{"compound": "Si(100)(2×1) with two H atoms per dimer (one on each Si)", "system": "etch step (*Si)2(*SiH)SiH + H(g) → (*Si)2SiH2 + *SiH• (H• breaking the Si-Si dimer bond; biaxially strained by -2%), cell area 1.14 nm²", "method": "r²SCAN+rVV10", "length of the new Si-H bond in the product [Å]": 1.49}
{"compound": "α-quartz SiO2", "space_group": "P3221", "system": "vacancy of O, net spin 1 μB at charge +1 and 0 μB at charge 0, in a metastable form at charge 0", "method": "r2SCAN meta-GGA", "remark": "one charge is never the lowest (negative U)", "mass-weighted displacement ΔQ between the charge states (+1/0) [amu^½ Å]": 2.36, "largest displacement of an atom between the charge states (+1/0) [Å]": 0.34}
{"compound": "acid hydrolysis of the Si–Cl bond in Si(OH)3-Cl by aqueous H3O⁺", "system": "associative attack at 1 molar etchant, with 3 more water molecules included explicitly", "method": "ωB97M-V/SMD//B3LYP-D4", "remark": "this method missed its lab check; probably too high, as the hydronium must stay beside the bond", "Gibbs energy barrier at 25 °C (largest rise from the reactants or any minimum reached first) [kJ/mol]": 64.6, "log10 of the Eyring rate per bond in s⁻¹ (25 °C, 1 mol/L of etchant)": 1.5, "log10 of the second-order Eyring rate constant per bond in L mol⁻¹ s⁻¹ (25 °C, dilute limit)": 1.5}
{"compound": "interstitial F at the coincidence interface of Al3Sc(111) with N-terminated TiN(111)", "system": "one solute atom per 0.87 nm², matched at 1:4 surface cells, rotated by 0°, TiN strained by -3.4% and -3.4%", "method": "r2SCAN meta-GGA", "remark": "not checked against measurements; an idealized interface, with no sites tried inside the TiN; the fracture surfaces are metastable; the conductor would break within itself first", "free-surface segregation energy from an interstitial site in bulk Al3Sc (negative if bound) (solute on the TiN fracture surface) [eV]": -1.94}
{"compound": "C adatom overlayer on Ru(10-11)", "system": "supercell area of 0.93 nm²", "method": "optB88-vdW//rev-vdW-DF2", "mean formation energy per adsorbate (1.1 per nm², against CH4(g) and H2(g)) [eV]": 0.63, "mean formation energy per adsorbate (4.3 per nm², against CH4(g) and H2(g)) [eV]": 0.87, "mean formation energy per adsorbate (5.4 per nm², against CH4(g) and H2(g)) [eV]": 1.05, "mean formation energy per adsorbate (7.6 per nm², against CH4(g) and H2(g)) [eV]": 1.33}
{"compound": "InGaZnO4 quenched into the amorphous state at 270 K ps⁻¹", "system": "In atom (bonded to 5 O; 3.05 Å from the defect) at interstitial H (charge +1; as a hydroxyl; nearest metals In at 2.7 Å, Zn at 2.8 Å, In at 2.8 Å, In at 3.1 Å and In at 3.1 Å)", "method": "r2SCAN meta-GGA", "remark": "not checked against measurements; a learned potential made the glass; includes a lasting rearrangement of the glass; without the cell's charged background, about 0.2 eV higher per unit of positive charge; with the core hole its sign may differ", "initial-state In 1s binding-energy shift (relative to its element's mean in the defect-free film) [eV]": 0.42, "initial-state In 1s binding-energy shift (relative to the same atom without the defect) [eV]": 0.29}
{"compound": "clean (100) surface of TiN", "system": "tricarbonyl(1,3-cyclohexadiene)ruthenium adsorbed on a full inhibitor layer of butanal (bound by butanal → C4H7O* + ½ H2; 5.6 per nm²), less one molecule per cell,, 10 Pa gas pressure, 1.78 nm² cell", "method": "transition-state theory on r²SCAN+rVV10", "remark": "not checked against measurements; its electronic state is in doubt; with estimated vibrations", "log10 of the equilibrium fractional coverage by the intact molecule, ignoring reactions (250 °C)": -8.9}
{"compound": "the gas-phase dissociative ionization e⁻ + SbOBr3 → SbOBr2 + Br⁺ + 2 e⁻", "method": "ωB97M-V//ωB97X-D3(BJ)", "remark": "not checked against measurements", "thermochemical threshold energy at 0 K [eV]": 13.73}
{"compound": "a free-standing (100) film of 12 cation layers cut from antipolar orthorhombic (Pbca) HfO2", "system": "indexed on a 10.0 × 5.2 × 5.0 Å cell, bare", "method": "r²SCAN+rVV10", "remark": "not checked against measurements", "mean bond length in cation layer 1 (counted from the surface, mean of both faces) [Å]": 2.075, "mean bond length in cation layer 2 (counted from the surface, mean of both faces) [Å]": 2.128, "mean bond length in cation layer 3 (counted from the surface, mean of both faces) [Å]": 2.134, "mean bond length in cation layer 4 (counted from the surface, mean of both faces) [Å]": 2.132, "mean bond length in cation layer 5 (counted from the surface, mean of both faces) [Å]": 2.132, "mean bond length in cation layer 6 (counted from the surface, mean of both faces) [Å]": 2.132}
{"compound": "GaN(10-10) with full NH2 coverage of the surface Ga sites and full H coverage of the surface N sites (one per site)", "system": "reaction N-GaMe2* + H → N-GaMe(CH2)* + H2 (hydrogen abstraction by a radical; following N-H* + GaMe3 → N-GaMe2* + CH4; the grafted Ga is bonded to one N and one NH2 of the surface), 0.99 nm² supercell", "method": "rev-vdW-DF2//r²SCAN+rVV10", "remark": "not checked against measurements", "adsorption energy before reaction (negative if bound) [eV]": -0.21, "reaction energy (from the separated reactants to the separated products) [eV]": -0.26, "reaction energy (from the separated reactants to the separated products, at the best site found) [eV]": -0.31, "reaction energy (from the separated reactants to the adsorbed products, before desorption) [eV]": -0.32, "desorption energy of the gaseous product [eV]": 0.05}
{"compound": "ZB AsGa", "system": "Er-for-Ga substitution, neutral charge state", "method": "DFT (PBEsol)", "remark": "from a small supercell, whose images affect the defect strongly", "on-site force constant of Er (in any direction) [eV/Å²]": 10.3}
{"compound": "amorphous 1:3:6 indium-gallium-zinc oxide", "system": "O atom (bonded to 1 Ga and 2 Zn; 2.64 Å from the defect) at interstitial H (charge +1; as a hydroxyl; nearest metals Ga at 2.4 Å, Zn at 2.6 Å, Zn at 2.7 Å, Zn at 2.8 Å and Ga at 3.2 Å)", "method": "r2SCAN meta-GGA", "remark": "such values missed their lab check; a learned potential made the glass", "quadrupole coupling C_Q of ¹⁷O [MHz]": 4.05, "field-gradient asymmetry η": 0.40}